Within ωB97M-V/SMD//B3LYP-D4 with no outer waters, aqueous [Mg(C6H4O2)(OH)(H2O)2]⁻ (trigonal bipyramidal, singlet, ligand bound by 2 phenolic O; ligand, in any protonation state: catecholate) is found to have a lowest Wiberg bond order from Mg to the ligand's phenolic O of 0.12, a highest Wiberg bond order from Mg to the ligand's phenolic O of 0.13, a WBO(Mg–OH) of 0.16, a minimum magnesium–water Wiberg bond index of 0.08 and a largest Mg–water Wiberg bond order of 0.09.

Within LDA + Kubo-Greenwood on PBEsol geometries, amorphous Co20Si80 (melt-quenched, begun with parallel moments, atoms at rest, two spin channels in parallel) (remark: the same calculation in PBEsol missed its lab check on glasses; spin mixing could raise it; such Si-rich glasses come out far too low; not fully relaxed; a learned potential made the glass) is found to have a residual dc resistivity of 196 μΩ·cm.

the Hf_Si defect 5.1 Å beneath the Si/Ti-terminated (0001) surface of Ti<sub>5</sub>Si<sub>3</sub> was studied in rev-vdW-DF2, where its Δz of Hf from the topmost clean-surface atoms (positive outward) equals -5.06 angstrom, its off-site relaxation distance of hafnium equals 0.13 angstrom, its closest hafnium–titanium contact distance equals 2.67 angstrom, its closest hafnium–silicon contact distance equals 2.85 angstrom, its q<sub>Bader</sub>(Hf) equals -0.52 e and its maximum displacement of the host atoms equals 0.21 angstrom.

Within ωB97X-D3(BJ), the transition state of the gas-phase reaction Ru(EtCp)(dmpd) + SiH(NH2)3 → RuH(EtCp) + Si(NH2)3(CH(C(CH2)(CH3))2) (singlet path; second reactant: a molecular model of a hydride on nitride; surface modeled: silicon nitride; dmpd: 2,4-dimethylpentadienyl) is found to have an imag. freq. (abs. value) of 203 cm-1 and a sum of Hirshfeld atomic charges Σq over the fragment from reactant 1 of 0.03 e.

The reaction OH* + N2H4 → NHNH2* + H2O (surface group's replacement) on hydroxylated bixbyite Y<sub>2</sub>O<sub>3</sub>(111) bearing 3.1 bridging OH groups per nm² (calculated in a cell of 1.94 square nanometers) was studied in r²SCAN+rVV10, where its zero-point vibrational energy (ZPVE) correction to the adsorption energy prior to reaction equals 0.02 eV and its zero-point vibrational energy (ZPVE) correction to the energy of reaction, from separated reactants to separated products equals -0.12 eV.

Within HSE06, N on O's site next to Na on Mg's site in MgO (Fm-3m) (charge +3, spin 1/2, about C1 symmetry, nucleus: O with 5 Mg at 2.02 to 2.14 Å and 1 Na at 2.27 Å, 2.47 Å from the atom with the most spin) is found to have a N<sub>p</sub>↑ − N<sub>p</sub>↓ in the atom's PAW sphere of 0.058 electrons.

an excess fluorine atom in a-W<sub>2</sub>C (in one cell, at the highest saddle of the easiest endless path, with nearby atoms W 2.13, W 2.18, W 2.24, C 2.26, C 2.40, W 2.48, W 2.65, W 2.72 Å away, without zero-point energy) was studied in RPBE on rescaled r²SCAN geometries (remark: not checked against measurements; a most stable site has a host atom moved to another place, and a lower one may have been missed; for H in metallic glasses such barriers are mostly above the measured ones; a learned potential made the glass), where its diffusivity activation energy (E<sub>a</sub>) equals 2.25 eV.

gaseous WSCl2 (name: dichlorosulfidotungsten) was studied in G0W0@ωB97X-D3(BJ)//ωB97X-D3(BJ) (remark: not checked against measurements; a ground state's spin is unsure), where its electron binding energy of occupied level 7, numbered downward from the highest with degenerate levels taken together equals 12.4 eV, its electron binding energy of occupied level 8, numbered downward from the highest with degenerate levels taken together equals 12.8 eV, its electron binding energy of occupied level 9, numbered downward from the highest with degenerate levels taken together equals 13.2 eV, its electron binding energy of occupied level 10, numbered downward from the highest with degenerate levels taken together equals 13.8 eV, its electron binding energy of occupied level 11, numbered downward from the highest with degenerate levels taken together equals 14.2 eV and its electron binding energy of occupied level 12, numbered downward from the highest with degenerate levels taken together equals 21.3 eV.

Within rev-vdW-DF2, an ordered monolayer of the carboxylic acid C5H10O2 (R-COOH → RCOO* + ½ H2, R = butyl) on clean copper (110) surface (molecules packed at 4.46 per nm², 2 to a cell) (remark: not checked against measurements; a thicker slab binds a little more weakly) is found to have a grafting energy per molecule from the vapour onto the ungrafted surface (favourable when negative) of -1.43 eV and a reaction energy per unit area relative to the uncoated surface and gas-phase molecules (negative = favorable) of -6.4 eV/nm².

Zn<sub>2</sub>SnO<sub>4</sub> (P<sub>4122</sub>) with 3.12% of the O sites occupied by H (1.5×10²¹ cm⁻³) (periodic neutral doping, mixed 3 Zn / 1 Sn neighbour shell, cell fixed at the r2SCAN lattice of the undoped host, site symmetry 1, no SOC) was studied in LAK on r²SCAN geometries (remark: not checked against measurements; the Fermi level is uncertain), where its E<sub>F</sub> − E<sub>C</sub> equals 1.067 eV.

H on the N site in c-BN (in the q = +2 charge state) was studied in r²SCAN + T-matrix (remark: not checked against measurements; the defect's scattering is probably a little low; a charged defect's resonance can depend on the cell's size), where its lowest resonant phonon-scattering frequency, sharp or broad, from the scattering phase shifts equals 11 THz.

Within r²SCAN+rVV10, the band of the antisymmetric N-H stretch of hydrogen-bonded NH2 bonded to Si (mixed with the antisymmetric N-H stretch of weakly hydrogen-bonded NH2 bonded to Si; one mode per cell) at the reacting site after the step Ru(dmbd)(CO)3 → Ru(dmbd)(CO)2* + CO (dmbd = 2,3-dimethylbutadiene) on NH<sub>2</sub>/NH-terminated β-Si<sub>3</sub>N<sub>4</sub>(0001) (6.0 NH<sub>2</sub> nm⁻², 6.0 NH nm⁻²) (cell covering 1.5 square nanometres) (remark: such values missed their lab check in r2SCAN+rVV10; the product may have lower forms; rough for a hydrogen-bonded group) is found to have a 0→1 transition wavenumber (Morse oscillator estimate) of 3474 cm-1.

Within HSE06, Te on O's site in bixbyite In2O3 (Ia-3) (net spin 1 μB at charge +3 and 0 μB at charge +2, in a metastable form at charge +3) (remark: it has rearranged away from the named sites; one charge is never the lowest (negative U)) is found to have a ΔQ (+3/+2) of 9.57 amu^½ Å and a ΔR<sub>max</sub> between charge states +3 and +2 of 0.62 angstrom.

Ruddlesden-Popper Sr4Ti3O10 with 2 Pb for Sr in 2 formula units (lowest arrangement found, stress-free, space group P-1, the ideal Ruddlesden-Popper cell's axes a ≤ b, single domain at 0 K and fixed strain) was studied in r²SCAN+rVV10 with PBEsol's Born charges and ε∞ (remark: this method missed its lab check; functionals disagree on whether it's polar), where its ε<sub>r</sub> along a between E = −1 and +1 MV/cm equals 151, its induced dipole moment per unit volume along a at 1 MV/cm equals 13.30 μC/cm² and its stored energy density at 1 MV/cm along a equals 5.39 J/cm³.

a shorted capacitor of wurtzite Al0.67Sc0.33N (0001) between Pt(111) electrodes (8 cation planes thick, ordered alloy with zigzag chains of the rarer cation, fcc Pt strained to fit the film, abrupt single-domain model, with Nb in place of the metal of the electrode's first plane at its top interface, polarized away from the top interface) was studied in LDA on r²SCAN+rVV10 geometries (remark: the same calculation in HSE06 missed its lab check; an electrode reconstructed), where its electron Schottky barrier height with polarization pointing away from the interface equals 0.58 eV, its electron injection barrier at the electrode to which the polarization points equals 1.89 eV, its p-type SBH (polarization away from the interface) equals 2.28 eV and its hole injection barrier at the electrode to which the polarization points equals 0.98 eV.

aqueous-phase Sn–O bond breaking by the HF<sub>2</sub>⁻ anion in tin silicate modeled by the SnF<sub>3</sub>-OSi(OH)<sub>3</sub> cluster (plus 3 explicit H2O, etchant conc. 1 M, route beginning with attachment of the incoming group to the metal) was studied in LC-ωPBE-D3(BJ)/SMD//B3LYP-D4 (remark: this method missed its lab check; includes the metal's uptake of water; the metal may hold too few waters; forms with a further bridge, which can be much lower, were left out), where its free-energy change from the separated reactants to the third intermediate at 25 °C (scissile bond intact, incoming non-water group coordinated to the metal) equals -151.6 kJ mol⁻¹, its relative Gibbs energy of TS4 (Sn-O bond breaking, 25 °C, separated reactants set to zero) equals -95.4 kJ mol⁻¹ and its Gibbs energy ΔG of the post-reactive complex relative to the reactants at infinite separation (25 °C) equals -160.6 kJ mol⁻¹.